Calculated properties

lanthanum indium carbide (La3InC) (Pm-3m, #221) was studied in r2SCAN, where its calculated VBM–CBM gap equals 0.0 eV. thallium tetrafluoroaluminate (P4/mbm, #127) was studied in HSE06, where its calculated direct gap Eg^dir equals 5.41 eV.